First-principles data

formula & symmetry & case & functional & remark & result \\
\hline
wurtzite gallium nitride & - & nearest-neighbor Cd$_{\mathrm{Ga}}$–B$_{\mathrm{Ga}}$ pair, charge -1, C1 symmetry, local vibrational mode: the 2nd highest of 7 & RPBE at r2SCAN's lattice & may lie within the host's longitudinal optical band & harmonic frequency 756 1/cm \\
amorphous indium gallium zinc oxide with an atomic ratio of In:Ga:Zn = 3:2:1 & - & O atom (bonded to 2 In and 2 Ga; to 2 In and 1 Ga without the defect; 2.50 Å from the defect) at an O vacancy holding one H (charge -1; as H on metal; the missing O was bonded to 1 In, 1 Ga and 1 Zn; nearest metals In at 1.9 Å, Ga at 2.0 Å, Zn at 2.4 Å, In at 2.5 Å and Ga at 3.0 Å) & DFT-r2SCAN & not checked against measurements; a learned potential made the glass; it may ionize in a larger cell; metals trap two of the electrons, and in HSE06 such forms are almost never as stable as charge +1; includes a lasting rearrangement of the glass; without the cell's charged background, about 0.2 eV higher per unit of positive charge; with the core hole its sign may differ & initial-state O 1s core-level shift (CLS) from the mean O binding energy in the defect-free film 0.36 eV; ΔE$_{B}$(O 1s, initial state) with respect to the same site in the defect-free cell 0.55 eV \\
SiH$_{3}$CH$_{3}$ adsorbed on Si-terminated PtSi(011) (axes b < a < c) precovered with 17.7 Pt per nm² & - & slab area 1.58 × 10⁻¹⁴ cm² per cell & r2SCAN+rVV10//rev-vdW-DF2 & the same calculation in rev-vdW-DF2 missed its lab check on clean surfaces; an adsorbed state may be short-lived; it may split as it lands & adsorbate binding energy (negative = attractive) -0.50 eV; change in E$_{ads}$ with respect to the pristine surface (positive = less strongly bound) -0.17 eV \\
alpha-alumina & - & nearest-neighbor Mg$_{\mathrm{Al}}$–Ga$_{\mathrm{Al}}$ pair, charge -1, atom: O with 2 Al at 1.80 to 1.88 Å, 1 Mg at 1.95 Å and 1 Ga at 2.00 Å, 1.9 Å from the defect & HSE06 ΔSCF on r2SCAN geometries & such values missed their lab check & O 1s XPS chemical shift relative to the defect-free host -0.99 eV \\
clean wurtzite ZnO(10$\bar{1}$0) slab & - & ordered monolayer of C6H6O (R-OH → RO* + H*, R = phenyl, H* on a surface anion), 2.39 × 10¹⁴ molecules/cm², 2 per cell & BEEF-vdW on rev-vdW-DF2 geometries & not checked against measurements & reaction energy per molecule relative to the uncoated surface and gas-phase molecules (negative = favorable) -1.73 eV \\
bare rutile GeO2(110) & - & ordered monolayer of the thiol C6H6S (R-SH → RS* + H*, R = phenyl, H* on a surface anion), 3.74 molecules per nm², 2 per cell & optB88-vdW on rev-vdW-DF2 geometries & this kind of calculation missed its lab check; sensitive to the slab's thickness; such changes were mostly too negative & coating-induced vacuum level shift without band bending -1.91 eV \\
reaction Co(CO)$_{2}$* → Co(CO)* + CO* on Al/Co-terminated CoAl(110) precovered with 5.5 AlCl per nm² & - & slab area 0.91 × 10⁻¹⁴ cm² per cell & RPBE//rev-vdW-DF2 & this method puts whole depositions too far uphill; the layer rearranges into a higher form than its reference, and a lower one may exist & reaction energy for separately adsorbed reactants and products -0.25 eV \\
the gas-phase dissociative ionization e⁻ + SeMe(SMe) → SeMe + SMe⁺ (rearranged) + 2 e⁻ & - & - & CCSD(T)//ωB97X-D3(BJ) & not checked against measurements & 0 K thermochemical limit for the reaction 10.24 eV \\
MgZnSe$_{2}$ & P$\bar{4}$m2 & Re$_{\mathrm{Zn}}$ center, ordered structure, atoms exchanged with the bulk elements & DFT-HSE06 & a hybrid suits this metal reservoir poorly; not checked against measurements & energy of defect formation with the Fermi level at the gap centre 4.47 eV; stable charge state q at midgap E$_{F}$ 0.00 e; defect formation energy of the +3 charge state for E$_{F}$ at the valence band edge 2.07 eV; defect formation energy of the +2 charge state for E$_{F}$ at the valence band edge 2.23 eV; defect formation energy of the +1 charge state for E$_{F}$ at the valence band edge 3.06 eV; defect formation energy of the 0 charge state for E$_{F}$ at the valence band edge 4.47 eV \\
gaseous MgI & - & name: magnesium monoiodide & binary-encounter-Bethe (BEB) theory on G0W0 levels//ωB97X-D3(BJ) & this method missed its lab check & maximum total electron ionization cross section σ$_{max}$ 9.85 Å² \\
reaction of H$_{3}$O⁺(aq) with the SnO$_{2}$ model cluster Sn(OH)$_{2}$F-OSn(OH)$_{3}$ that hydrolyzes the Sn–O bond & - & 3 additional explicit water molecules, 1 M etchant, hydrolysis & r2SCAN-D4/SMD//B3LYP-D4 & this method missed its lab check; the change with temperature is unreliable; the metal has fewer neighbors than in many solids, so may react far more easily than its film; the metal may hold too few waters; ωB97M-V's barriers on metals are below measured ones; forms with a further bridge, which can be much lower, were left out & log10 of the Eyring rate constant per bond (s⁻¹) at 80 °C and 1 M etchant 5.3; log10 of the Eyring rate constant per bond (s⁻¹) at 160 °C and 1 M etchant 6.6 \\
the aqueous cleavage of the Si-H bond of SiH2(GeH3)-H (a cluster model of SiGe) by water (helped by H3PO4) & - & 3 further explicit waters, etchant at 1 mol/L, direct path with no adduct & ωB97M-V/C-PCM//B3LYP-D4 & this method missed its lab check & G$_{rel}$ of the reactant complex (RC) at 25 °C, with the infinitely separated reactants set to zero 39.6 kJ/mol; ΔG$_{TS}$ relative to the free reactants at 25 °C (Si–O formed, Si–H broken, 4 H transferred) 146.8 kJ/mol; Gibbs free energy of the product complex relative to the separated reactants at 25 °C -24.6 kJ/mol \\
a-Ga-Zn-O (cation ratio Ga:Zn = 5:1) & - & Ga atom (bonded to 4 O; 2.60 Å from the defect) at interstitial H (charge -1; as a hydroxyl; nearest metals Ga at 2.3 Å, Ga at 2.4 Å, Ga at 2.6 Å, Ga at 2.7 Å and Zn at 3.1 Å) & DFT-r2SCAN & not checked against measurements; a learned potential made the glass; metals trap two of the electrons; without the cell's charged background, about 0.2 eV higher per unit of positive charge; with the core hole its sign may differ & initial-state Ga 1s core-level shift (CLS) from the mean Ga binding energy in the defect-free film 0.16 eV; ΔE$_{B}$(Ga 1s, initial state) with respect to the same site in the defect-free cell 0.02 eV \\
monoclinic hafnium oxide & - & nearest-neighbor Nb$_{\mathrm{Hf}}$–In$_{\mathrm{Hf}}$ pair, total spin moment of 1 μB in the +1 charge state and 0 μB in the 0 charge state & DFT-HSE06 & from an extrapolated curve; such values missed their lab check & relaxation energy in charge state +1, from the equilibrium geometry of charge state 0 1.07 eV; S$_{HR}$ in charge state +1, from the geometry of charge state 0 34 \\
bare Pt(111) & - & ordered monolayer of the phosphonic acid C2H7O3P (R-PO(OH)2 → RPO3H* + ½ H2, R = ethyl) & optB88-vdW on rev-vdW-DF2 geometries & this kind of calculation missed its lab check; at one density or more, includes a rearrangement of the surface & grafting density σ with minimum energy per molecule (σ = 3.75, 4.28 or 5) 3.75 molecules/nm² \\
zinc-blende gallium phosphide & - & Hg$_{\mathrm{Ga}}$ center, most stable geometry for each charge state & DD-r2SCAN & not checked against measurements & trap level E$_{t}$ − E$_{v}$ (0/-) 0.20 eV; dε(0/-1)/dP, referenced to the VBM -1 meV/GPa; pressure coefficient of the energy separation from the (0/-1) level up to the CBM -17 meV/GPa \\
TaP & I41md & free-standing 1.57 nm diameter [110] nanowire, 58 atoms per repeat, as Ta29P29 & DFT-r2SCAN & this method missed its lab check on elements' work functions; partly reconstructed from the ideal cut; magnetic here, unlike the bulk, perhaps spuriously & work function Φ 4.20 eV \\
h-boron nitride & - & nearest-neighbor O$_{\mathrm{N}}$–C$_{\mathrm{B}}$ pair, at the measured lattice, charge 0, Cs symmetry, atom: the defect's C, with 2 N as neighbours & DFT-r2SCAN & - & single-atom spring constant k$_{max}$ along the stiffest direction with all other atoms clamped 35.3 eV/Å²; intermediate principal value of the onsite force-constant tensor Φ$_{ii}$ (all other atoms clamped) 32.1 eV/Å²; on-site force constant along the softest direction (all other atoms fixed) 14.6 eV/Å² \\
interstitial Zn in amorphous Ni$_{55}$W$_{45}$ & - & relaxed from the largest voids, site-averaged & DFT-r2SCAN & a learned potential made the glass & atoms-in-molecules (AIM) charge on Zn at the saddle of the easiest diffusion jump -0.02 e; V$_{B}$(Zn) at the TS of the lowest-E$_{a}$ hop 11.6 Å3; μ(Zn) at the saddle point, lowest-barrier hop 0 μB; distance from Zn to its nearest atom at the easiest hop's saddle 2.25 Å \\
clean Cu(111) & - & reaction F* + SiF3* → SiF4 (ligand's removal by a reducing agent's fragment; following SiF4 → SiF3* + F*; the grafted Si is bonded to two Cu of the surface), slab model with a 0.88 nm² lateral cell & r2SCAN+rVV10 & - & net charge of the reacting Si atom from Bader analysis of the transition state 2.67 e; net charge of the reacting F atom from Bader analysis of the transition state -0.76 e \\
fifth transition state in the aqueous cleavage of the Ge-N bond of GeF3-NHGe(OH)3 (a cluster model of the oxidised surface of a nitride of Ge) by acid hydrolysis with H3O⁺ & - & 3 further explicit waters, etchant at 1 mol/L, associative path; at this point: Ge-N breaks & ωB97M-V/SMD//B3LYP-D4 & - & q$_{IAO}$(central Ge) 1.90 e; IAO partial charge of the leaving nitrogen atom -0.96 e \\
the aqueous reaction H2O + GeF3(NH2) → NH3 + GeF3(OH) & - & undissociated molecules at 1 mol/L in pure water, no explicit solvent & LC-ωPBE-D3(BJ)/SMD//B3LYP-D4 & checked against only a few measurements & ΔG at 25 °C -0.7 kJ/mol \\
amorphous In-Ga oxide (In:Ga = 1:2) & - & O atom (bonded to 1 In and 2 Ga; 3.75 Å from the defect) at interstitial H (charge -1; as a hydroxyl; nearest metals Ga at 2.4 Å, Ga at 2.4 Å, Ga at 2.5 Å, Ga at 2.7 Å and In at 2.9 Å) & DFT-r2SCAN & not checked against measurements; a learned potential made the glass; metals trap two of the electrons, and in HSE06 such forms are almost never as stable as charge +1; includes a lasting rearrangement of the glass; without the cell's charged background, about 0.2 eV higher per unit of positive charge; with the core hole its sign may differ & initial-state O 1s core-level shift (CLS) from the mean O binding energy in the defect-free film -0.36 eV; ΔE$_{B}$(O 1s, initial state) with respect to the same site in the defect-free cell 0.01 eV \\
SiO$_{2}$-on-Si$_{3}$N$_{4}$ structure & - & N atom (bonded to 3 Si at 1.77 to 1.81 Å; 4.6 Å from the defect's centre; 5.2 Å into the amorphous Si3N4 from the other interface) at an N vacancy (charge 0; spin moment 1 μB; 6.2 Å into the amorphous Si3N4 from the interface) in a stack & PBEsol ΔSCF on HSE06 geometries & atoms' shifts narrowly missed their lab check; one small model of the interface & N 1s binding-energy shift excluding final-state screening, vs. the same atom with no defect 0.42 eV; final-state (screening) contribution to the N 1s binding energy shift relative to the same atom in the defect-free structure -0.18 eV \\
amorphous GeSe & - & one N2 molecule, at one cell's lowest site, centred 3.34 Å from the nearest atom of the undisturbed glass, closest contact N to Ge 3.35 Å, at rest & r2SCAN+rVV10 & a learned potential made the glass & highest harmonic frequency from the guest-only partial Hessian 2480 1/cm; ω$_{harm}$ of the guest (2nd highest mode, fixed host) 110 1/cm; harmonic vibrational frequency of the guest's 3rd highest mode with the glass atoms frozen 110 1/cm; harmonic wavenumber ν̃ of the 4th highest guest mode in a rigid glass matrix 80 1/cm; harmonic wavenumber ν̃ of the 5th highest guest mode in a rigid glass matrix 70 1/cm; harmonic wavenumber ν̃ of the 6th highest guest mode in a rigid glass matrix 40 1/cm \\
wurtzite Al$_{0.67}$Sc$_{0.33}$N(0001) sandwiched between short-circuited Ru(0001) electrodes & - & 8 cation planes thick, ordered alloy with zigzag chains of the rarer cation, hcp Ru strained to fit the film, abrupt single-domain model, with 2/3 N added for each outermost cation at its top interface, polarized toward the top interface, at the interface that the polarization points away from & r2SCAN+rVV10 & not checked against measurements & interfacial separation (outermost film cations to first electrode plane) 2.56 Å; electrode rumpling (first atomic layer) 0.22 Å; total Bader charge in the interface-side half of the electrode slab 2.07 e/nm²; Bader atomic charge averaged over the film's outermost N atoms -1.92 e; height of the film's outermost N atom relative to its last cation plane 0.83 Å \\
O_i at the a-SiO$_{2}$/a-InGaZnO$_{4}$ interface (model no. 2) & - & host a-InGaZnO$_{4}$, depth from interface 2: 5.2 Å, bonded neighbors: 1 O at q = +2, 1 Si and 2 Zn at q = -2 & TASK & one site in one model; a metastable level in HSE06; the glass itself may hold the carrier; its depth differs with its charge; the same calculation in HSE06 missed its lab check & (-1/-2) charge transition level above the VBM of amorphous InGaZnO$_{4}$ 0.36 eV \\
a-In-Ga-O (cation ratio In:Ga = 3:1) & - & O atom (bonded to 3 In and 1 Ga; 2.88 Å from the defect) at interstitial H (charge -1; as a hydroxyl; nearest metals In at 2.4 Å, Ga at 2.6 Å, In at 2.6 Å, In at 2.7 Å and In at 2.8 Å) & DFT-r2SCAN & not checked against measurements; a learned potential made the glass; it may ionize in a larger cell; metals trap two of the electrons, and in HSE06 such forms are almost never as stable as charge +1; without the cell's charged background, about 0.2 eV higher per unit of positive charge; with the core hole its sign may differ & initial-state O 1s core-level shift (CLS) from the mean O binding energy in the defect-free film -0.44 eV; ΔE$_{B}$(O 1s, initial state) with respect to the same site in the defect-free cell -0.23 eV \\
ruthenium aluminide & Pm$\bar{3}$m & Cu_Ru + O_i defect complex, structure type: CsCl, supercell size: 108 sites & PBEsol on rescaled r2SCAN geometries & not checked against measurements; the interaction reaches far, so further shells and periodic images may matter & E$_{b}$ of the most stable configuration found (E$_{b}$ > 0 for attraction) 0.075 eV \\
acetic acid adsorbed on fluorinated monoclinic ZrO2(001), with 7.5 bridging F per nm² & - & intact molecule, surface coverage 0.93 nm^-2 & RPBE-D3//r2SCAN+rVV10 & not checked against measurements & electronic adsorption energy ΔE$_{ads}$, exothermic negative -1.14 eV \\
hafnium nitride & Fm$\bar{3}$m & migration of the cadmium interstitial & PBEsol on r2SCAN geometries & not checked against measurements & 3D migration barrier 2.64 eV; formation energy of the highest transition state for Cd migration, referenced to bulk Cd 14.95 eV; relative energy of the true interstitial configuration, referenced to the most stable configuration with the atom on a host site 1.94 eV; diffusion barrier between interstitial sites, excluding paths that rest on a host atom's site 0.70 eV \\
the reaction C2H6* → 2 CH3* on Al-terminated NiAl(100) & - & - & r2SCAN+rVV10//rev-vdW-DF2 & the same calculation in rev-vdW-DF2 missed its lab check & activation barrier relative to the adsorbed reactant 2.03 eV; apparent activation energy relative to the gas-phase reactant 1.85 eV \\